r2SCAN+rVV10 gives acetylacetone (enol) adsorbed on Ge(111), with one H on each top Ge atom (molecularly adsorbed at 0.80 per nm²) an adsorption-induced deformation energy of the surface of 0.01 eV, a ΔE_def of the adsorbate of 0.00 eV, an interaction energy of adsorbate and substrate frozen in their adsorbed geometries of -0.36 eV and a nonlocal correlation contribution to the adsorption energy (dispersion) of -0.27 eV.
r2SCAN+rVV10 predicts that Hf(NEtMe)4 adsorbed on GaN(0001), with OH on three in four of the top Ga atoms and H2O on the rest (molecularly adsorbed at 0.95 per nm²) (remark: the slab has an unscreened polarization field; the surface is metastable, as it has a lower form) has an adsorption-induced deformation energy of the surface of 0.56 eV, a ΔE_def of the adsorbate of 1.34 eV, an interaction energy of adsorbate and substrate frozen in their adsorbed geometries of -2.75 eV and a nonlocal correlation contribution to the adsorption energy (dispersion) of -1.08 eV.
r2SCAN+rVV10 gives Cl2 adsorbed on hydroxylated wurtzite ZnO(0001), with 5.6 bridging OH per nm² (coverage 0.92 per nm², intact) (remark: partly dissociated, with a bond stretched by over 18%; the slab has an unscreened polarization field; at best metastable, as a reacted form is lower in r2SCAN+rVV10; a bond of the surface opens) an adsorption-induced deformation energy of the surface of 0.89 eV, a ΔE_def of the adsorbate of 0.85 eV, an interaction energy of adsorbate and substrate frozen in their adsorbed geometries of -2.95 eV, a nonlocal correlation contribution to the adsorption energy (dispersion) of -0.26 eV, a change in zero-point energy upon adsorption of 0.03 eV and a highest normal-mode wavenumber of the adsorbate in the harmonic approximation of 305 cm-1.
r2SCAN+rVV10 predicts that ZrCl4/β-Si3N4(0001) with 6.0 nm⁻² Si–H and 6.0 nm⁻² NH (molecularly adsorbed at 0.67 per nm²) has an adsorption-induced deformation energy of the surface of 0.06 eV, a ΔE_def of the adsorbate of 0.16 eV, an interaction energy of adsorbate and substrate frozen in their adsorbed geometries of -0.89 eV, a nonlocal correlation contribution to the adsorption energy (dispersion) of -0.38 eV, a change in zero-point energy upon adsorption of 0.02 eV and a highest normal-mode wavenumber of the adsorbate in the harmonic approximation of 415 cm-1.
r2SCAN+rVV10 predicts that BCl3 adsorbed on the hydroxylated (-111) surface of monoclinic ZrO2 carrying 2.3 terminal OH, 2.3 bridging OH and 2.3 H2O per nm² (molecularly adsorbed at 0.75 per nm²) (remark: a bond of the surface opens) has an adsorption-induced deformation energy of the surface of 2.19 eV, a ΔE_def of the adsorbate of 2.36 eV, an interaction energy of adsorbate and substrate frozen in their adsorbed geometries of -6.71 eV, a nonlocal correlation contribution to the adsorption energy (dispersion) of -0.45 eV, a change in zero-point energy upon adsorption of 0.03 eV and a highest normal-mode wavenumber of the adsorbate in the harmonic approximation of 1194 cm-1.